Simulation summary

formula  symmetry  case  observed  functional  remark  work function Φ [eV]
NbWGe2Si2  C2/m  (100) surface, 12.2 Å film  -  r2SCAN meta-GGA  -  4.32
fcc Ti  -  (110) surface plane, thickness t = 11.5 Å  Ti (P63/mmc): work function = 4.3 eV (typical literature value)  DFT (PBE)  -  2.64
ZrGa3  I4/mmm, tetragonal  (100) surface plane, thickness t = 5.9 Å  -  DFT (PBE)  -  4.06
Re2Ni4GaAl  C2/m, monoclinic  (100) surface plane, thickness t = 7.1 Å  -  DFT (PBEsol)  -  4.79
B4N2AsP  R3m  (11-20) surface, 4.5 Å film  -  BLYP  doubtful  4.90
anti-CdI2-type Ag2F  -  (11-20) surface plane, thickness t = 7.6 Å  -  DFT (PBE)  -  4.40
PtSn  -  (10-10) film, about 7 Å thick, with Ge for the outermost Sn  -  r2SCAN meta-GGA  doubtful  4.62
Ag2In3  P-3m1  (0001) surface, 11.7 Å film  -  DFT (PBEsol)  -  4.17
HfNbSe4  -  sheet  -  DFT (PBEsol)  -  5.08
TaWS4  -  point defect Cl_{S} (next to 1 Ta and 2 W) in a sheet, Cl doping level: 12.5%  -  revPBE  doubtful  5.56
Hf4S3Te4Se  -  2D sheet  -  DFT-LDA  -  5.16
Cr3NiSb4  P-3m1, trigonal  (10-10) surface plane, thickness t = 6.8 Å  -  DFT (PBEsol)  -  4.72
AuAgZn2  Fm-3m, cubic  (110) surface plane, thickness t = 8.8 Å  -  r2SCAN+rVV10  -  4.83
Ni  Fm-3m  (111) surface, 9.9 Å film  work function = 5.22 eV (fcc, single crystal, (111) face, thermionic emission)  DFT (PBEsol)  -  5.26
LaIrP  I41md  (110) surface, 4.4 Å film  -  DFT (PBEsol)  -  2.95
gamma''-Ni3Nb  -  (100) surface plane, thickness t = 7.3 Å  -  DFT (PBE)  -  4.52